Task: estimate the DFT (PBEsol) result for Sr2Rh (311) (space group #225) (10.9 Å thick film) (remark: doubtful: the cells may differ in a second way, such as a distortion that only some of them made, so their differences needn't come from the stated change).
Answer: density of states N(E) averaged over approximately EF ± 0.2 eV 0.690 states/eV per atom

Q: What does TASK give for a (001) film of Mn4Al3 (about 10 Å thick ({100} on the underlying cubic axes), with Cd for the outermost Al) (remark: doubtful)?
A: The E_vac − EF is 3.84 eV.